Computed values

We ran r2SCAN meta-GGA on Ga₂MgSiAs₄ [I4̄2m, tetragonal] (at a temperature of 600 K) and found that its wavenumber below which vibrational modes carry 50% of the heat current is 47 cm^-1 and its wavenumber below which vibrational modes carry 90% of the heat current is 109 cm^-1. When MnGeTeO₆ [P312, trigonal] (at a temperature of 600 K) is calculated with r2SCAN+U, the wavenumber below which vibrational modes carry 50% of the heat current is 89 cm^-1 and the wavenumber below which vibrational modes carry 90% of the heat current is 268 cm^-1. We ran r2SCAN meta-GGA on stillwellite-type PrGeBO₅ [P3₁, trigonal] (at a temperature of 600 K) and found that its wavenumber below which vibrational modes carry 50% of the heat current is 61 cm^-1 and its wavenumber below which vibrational modes carry 90% of the heat current is 565 cm^-1. When YOF [P2₁/c, monoclinic] (at a temperature of 600 K) is calculated with r2SCAN meta-GGA, the wavenumber below which vibrational modes carry 50% of the heat current is 94 cm^-1 and the wavenumber below which vibrational modes carry 90% of the heat current is 396 cm^-1. When ordered In₀.₅Ga₀.₅F₃ [R3̄, rhombohedral] (at a temperature of 300 K) is calculated with r2SCAN meta-GGA, the wavenumber below which vibrational modes carry 50% of the heat current is 55 cm^-1 and the wavenumber below which vibrational modes carry 90% of the heat current is 156 cm^-1. We ran r2SCAN meta-GGA on RuFeP₄ [P2/m, monoclinic] (at a temperature of 600 K) and found that its wavenumber below which vibrational modes carry 50% of the heat current is 148 cm^-1 and its wavenumber below which vibrational modes carry 90% of the heat current is 300 cm^-1. We ran r2SCAN meta-GGA on Sr2HfSnO6 [P21/c] (at 600 K) and found that its wavenumber below which vibrational modes carry 50% of the heat current is 68 cm^-1 and its wavenumber below which vibrational modes carry 90% of the heat current is 312 cm^-1. We ran r2SCAN+rVV10 on MnPSe₄ [C2/m, monoclinic] (at a temperature of 600 K) and found that its wavenumber below which vibrational modes carry 50% of the heat current is 55 cm^-1 and its wavenumber below which vibrational modes carry 90% of the heat current is 123 cm^-1. When Mg₂Te₂O₇ [Cm, monoclinic] (at a temperature of 600 K) is calculated with r2SCAN meta-GGA, the wavenumber below which vibrational modes carry 50% of the heat current is 58 cm^-1 and the wavenumber below which vibrational modes carry 90% of the heat current is 321 cm^-1. When Ga₂Sr₃P₄ [C2/c, monoclinic] (at a temperature of 600 K) is calculated with r2SCAN meta-GGA, the wavenumber below which vibrational modes carry 50% of the heat current is 41 cm^-1 and the wavenumber below which vibrational modes carry 90% of the heat current is 115 cm^-1. We ran r2SCAN meta-GGA on Dy₃WO₉B [P6₃, hexagonal] (at a temperature of 300 K) and found that its wavenumber below which vibrational modes carry 50% of the heat current is 47 cm^-1 and its wavenumber below which vibrational modes carry 90% of the heat current is 144 cm^-1. When Li4Ga3Si3O12Br [P-43n] (at 600 K) is calculated with r2SCAN meta-GGA, the wavenumber below which vibrational modes carry 50% of the heat current is 40 cm^-1 and the wavenumber below which vibrational modes carry 90% of the heat current is 104 cm^-1.